Simulation summary

## barium strontium zirconium oxide BaSrZr2O6 (P4/mmm)
RPBE results
calculated bandgap: 3.26 eV

## Sn4S2SeTe (Pm)
B3PW91 results
calculated bandgap: 1.18 eV

## GeBi2SeTe3, sheet
GGA-PBEsol results
remark: doubtful: the gap is so narrow that the bands may be crossed or inverted
calculated bandgap: 0.08 eV

## lanthanum yttriate (P3m1), superlattice with a 1 + 1 repeat
PBE0@PBE results
calculated bandgap: 6.67 eV

## ZrHfS2SeTe (Cm), superlattice with a 1 + 1 repeat
LDA results
calculated bandgap: 0.00 eV

## In3NAs2 (Imm2)
GGA-PBEsol results
calculated bandgap: 0.00 eV

## LiCuClBr (Pm), 1 + 1 superlattice
GGA-PBEsol results
calculated bandgap: 1.36 eV

## GaS, sheet
SCAN results
calculated bandgap: 2.81 eV

## cubic aluminium antimonide
RPBE results
calculated bandgap: 1.31 eV
experiment: band gap 1.58 eV (sphalerite, 300 K, indirect)

## AlCNi3 (Pm-3m)
LAK results
calculated bandgap: 0.00 eV

## titanium(IV) selenide, 2D slab, double layer, interlayer rotation 180°, Se over a subsurface Se site
LDA results
calculated bandgap: 0.00 eV

## LaTeCl (Pnma)
GGA-PBEsol results
calculated bandgap: 0.71 eV

## H2Cd2O2BrCl (P3m1), superlattice with a 1 + 1 repeat
HSE06@PBE results
calculated bandgap: 2.82 eV

## Au2NaKRb4O2 (P4/mmm), superlattice with a 1 + 1 repeat
GGA-PBEsol results
calculated bandgap: 0.34 eV

## lithium magnesium bismuth arsenide Li2Mg2BiAs (P4mm), superlattice with a 1 + 1 repeat
HSE06 results
calculated bandgap: 0.00 eV

## scandium orthotantalate (Cmmm)
HSE06 results
calculated bandgap: 4.04 eV

## TaSSe, sheet, two layers, parallel, Se over a hollow
r²SCAN results
calculated bandgap: 0.00 eV

## sodium lithium bismuth telluride NaLiBi2Te4 (I-4m2), superlattice with a 1 + 1 repeat
HSE06@PBE results
calculated bandgap: 0.78 eV

## GaAlCu2Co2As2 (P2_1), superlattice with a 2 + 2 repeat
GGA-PBE results
calculated bandgap: 0.00 eV

## HfZrS4 (P-3m1), 2 + 2 superlattice
PBE+D3(BJ) results
calculated bandgap: 0.70 eV

## tungsten aluminum nitride WAlN2 (P3m1)
LDA results
calculated bandgap: 0.00 eV

## indium aluminum nitride InAl2N3 (Imm2)
GGA-PBEsol results
calculated bandgap: 1.60 eV

## HgCdSSe (R3m)
HSE06 results
calculated bandgap: 0.69 eV

## NbOS, 2D slab, two stacked monolayers, same orientation, oxygen over hollow sites
GGA-PBE results
calculated bandgap: 0.00 eV